Simulation summary

Calculations on HfSi₃O₈ (No. 71) (on the lattice of GeSi3O8) with DFT-r2SCAN yield a computed direct band gap of 4.592 eV. Calculations on S (No. 152) with MACE-MPA-0 (machine-learned potential) (remark: doubtful: it relaxed to a cell whose proportions differ from the given one's by over 8%) yield a G_VRH of 3.13 GPa, an E_VRH of 8.35 GPa and a ν (Hill average) of 0.333. Experiment gives S (Fddd) a Young's modulus of 19.5 GPa. Experiment gives S (amorphous, glassy) a Poisson's ratio of 0.379 (273 K). Experiment gives S (orthorhombic, Fddd) a shear modulus of 5.3 GPa (single crystal, 298 K, isotropic aggregate value). Calculations on Cs₂TiWCl₆ (No. 164) with PET-MAD-S 1.6 (machine-learned potential) yield a B_0 of 23 GPa. With DFT-PBEsol, we obtain for antifluorite K2Se (Fm-3m) (-1.5% biaxial strain in the (001) plane) (remark: doubtful) a m_h* (harmonic average over directions) of 2.603 m_0.